Compound & Symmetry & Functional & Atomic volume [Å3/atom] \\
\hline
InGa3AsP3 & R3m & r2SCAN+SOC & 22 \\